At the r2SCAN+rVV10//rev-vdW-DF2 level, the reaction Si3H8* → SiH3SiHSiH3* + H* on Si-terminated NiSi2(111) precovered with 5.2 CH2CHCH2 per nm² (1.15 nm² cell) (remark: not checked against measurements; the surface itself rearranges; the layer has a lower arrangement that the search missed; the search may have missed a lower arrangement of the layer) shows a ΔE_r (each adsorbed species calculated separately) of 0.06 eV.
At the optB88-vdW//rev-vdW-DF2 level, CH₃C(CH)CH₃* → CH₃C(C)CH₃* + H* on the Si-terminated Mo₅Si₃(110) surface (remark: not checked against measurements) shows a ΔE_r (each adsorbed species calculated separately) of -0.29 eV.
According to r2SCAN+rVV10, the reaction SiH2Cl* → SiH2* + Cl* (decomposition of an adsorbed fragment; the group's Cl moves to a surface Si atom that is three or more bonds from its site, and its Si atom bonds to a surface Si atom that is two bonds from its site) at the two atoms of one dimer (Si-SiH2Cl and Si-Cl) on otherwise bare Si(001)-(2×1) with one Ge atom immediately beneath the site (lateral cell area of 2.36 nm²) (remark: not checked against measurements; a state with two lone dangling bonds may have a lower, spin-polarized form; the reference surface relaxed to a lower form) has a ΔE_rxn of -0.62 eV.
At the r2SCAN+rVV10//rev-vdW-DF2 level, the reaction AlH2(CH3)* → AlH(CH3)* + H* on Al-terminated NiAl(100) (remark: this method puts whole depositions too far uphill) shows a ΔE_r (each adsorbed species calculated separately) of -0.11 eV.
According to RPBE//rev-vdW-DF2, the reaction Si3H8* → SiH3SiH2* + SiH3* on Si-terminated IrSi(011) (axes b < a < c) precovered with 7.6 Si per nm² (lateral cell area: 1.57 nm²) (remark: not checked against measurements) has a ΔE_r (each adsorbed species calculated separately) of -1.10 eV.
According to optB88-vdW//rev-vdW-DF2, *CH₂CHCHC → *CHCHCHC + *H over Co(0001) (remark: not checked against measurements) has a ΔE_r (each adsorbed species calculated separately) of -0.09 eV.
At the optB88-vdW//rev-vdW-DF2 level, the reaction cyclo[C(CH)CHCHCHCH]* → cyclo[C(C)CHCHCHCH]* + H* on Si-terminated HfSi(210) (axes b < c < a) (remark: not checked against measurements) shows a ΔE_r (each adsorbed species calculated separately) of 0.23 eV.
According to r2SCAN+rVV10//rev-vdW-DF2, the reaction CHNH2* → CNH2* + H* on Al-terminated D023-ZrAl3(110) (remark: not checked against measurements) has a ΔE_r (each adsorbed species calculated separately) of 0.23 eV.
According to r2SCAN+rVV10, the etch step (*Si)SiF3 + Br2(g) → *SiBr + SiBrF3(g) (Br2 breaking the last Si-Si back bond; once the site has reacted with 2 F2) on Si(100)-(2×1), with one F on each dimer atom (1.18 nm² cell) (remark: not checked against measurements; may include the relief of strain in an etched pit) has a ΔE (separated reactants → separated products) of -2.28 eV.
According to PBE0-D3(BJ) on r2SCAN+rVV10 geometries, the reaction B-C + CH3OH → B-OCH3 + H-C of one molecule with one B-C bond in amorphous SiBCN with 8% H (modelled as Si28B24N54C8H10) (mean over 3 typical bonds) (remark: the same calculation in r2SCAN+rVV10 missed its lab check on reaction energies; the glass is a bond-switching model; this glass's gap and easiest reactions may be those of defects; many such bonds gave no path) has an energy of reaction from the separated gas molecule and glass, negative when energetically favored of 0.58 eV.
At the rev-vdW-DF2 level, ring-opening reaction of cyclo[C(O)CCHCHCHCCHCH]* to adsorbed CHCHCCHCHCHCCO over Rh(100) (remark: not checked against measurements) shows a ΔE_r (each adsorbed species calculated separately) of -1.16 eV.
At the rev-vdW-DF2 level, the reaction Al(dmap)Cl* → AlCl* + dmap* on Al/Cu-terminated θ-CuAl2(101) (dmap: 1-dimethylamino-2-propoxide) (remark: this method puts whole depositions too far uphill) shows a ΔE_r (each adsorbed species calculated separately) of 0.62 eV.